First-principles data

* 15R-SiC, zinc incorporated on the silicon sublattice (site 3 of 5), 1 in every 35 substituted: SevenNet-0+D3(BJ) (machine-learned potential) substitution energy E_sub 3.49 eV
* SnCa3F2 (space group Cmcm), cadmium incorporated on the calcium sublattice (4-fold site), 1 in every 12 substituted: HSE06 (remark: doubtful: it includes the strain energy of another functional's geometry) substitution energy E_sub 2.40 eV
* ZnSn3O4 (space group Amm2), cadmium incorporated on the zinc sublattice (site 1 of 2), 1 in every 4 substituted: r2SCAN+rVV10 substitution energy E_sub 0.32 eV
* α-Zr2N2S, carbon incorporated on the nitrogen sublattice, 1 in every 12 substituted: PBEsol substitution energy E_sub 4.07 eV